K2SBr5Cl (I4mm) was studied in MS0, where its reciprocal of the direction-averaged inverse hole effective mass equals 1.757 m_0.